Calculated properties

Crystal  Case  Method  Remark  Result
hydroxylated α-cristobalite SiO₂(101) (single silanols, 4.9 OH/nm²)  O atom (in a molecule with no bond to the surface; bonded to C and Ni; one of 4 alike) of intact adsorbed Ni(acac)2, surface coverage 0.61 nm⁻²  r²SCAN ΔSCF on r²SCAN+rVV10 geometries  not checked against measurements  core-level O 1s binding-energy shift (relative to O bonded to C and Ni in gaseous Ni(acac)2) 0.85 eV; initial-state part of the O 1s shift (relative to O bonded to C and Ni in gaseous Ni(acac)2) 1.38 eV; final-state (screening) part of the O 1s shift (relative to O bonded to C and Ni in gaseous Ni(acac)2) -0.53 eV
OH-terminated m-HfO₂(1̄11) (terminal OH: 2.3 nm⁻², bridging OH: 2.3 nm⁻²)  O atom (in C8H18HfO2; bonded to C and Hf) of the adsorbed product of the step O-H* + O-Hf(OtBu)3* → (O)2Hf(OtBu)2* + tBuOH (earlier: Hf(OtBu)4 binds at O-H and loses OtBu as tBuOH), surface coverage 0.76 nm⁻²  r²SCAN ΔSCF on r²SCAN+rVV10 geometries  not checked against measurements; the product may have lower forms  core-level O 1s binding-energy shift (relative to O bonded to C and Hf in gaseous Hf(OtBu)4) -0.17 eV; initial-state part of the O 1s shift (relative to O bonded to C and Hf in gaseous Hf(OtBu)4) 0.74 eV; final-state (screening) part of the O 1s shift (relative to O bonded to C and Hf in gaseous Hf(OtBu)4) -0.91 eV